{"compound": "Cu1 In3 Sc12", "space_group": "P4/mmm, #123", "method": "DFT (r2SCAN)", "net magnetic moment μ [μ_B/atom]": 0.37}
{"compound": "Ge1 K1 Se4 Sm1", "space_group": "P2_1, #4", "method": "r²SCAN+rVV10", "C11 [GPa]": 65.8, "C12 [GPa]": 15.0, "C13 [GPa]": 12.0, "C22 [GPa]": 61.9, "C23 [GPa]": 10.4, "C33 [GPa]": 37.1}
{"compound": "Gd1 O6 Pa1 Ra2", "space_group": "Fm-3m, #225", "method": "DFT (r2SCAN)", "atomic volume [Å3/atom]": 17.8}
{"compound": "Cu1 F5 Pu1", "space_group": "C2/c, #15", "method": "DFT (r2SCAN)", "E_form [eV atom⁻¹]": -3.11}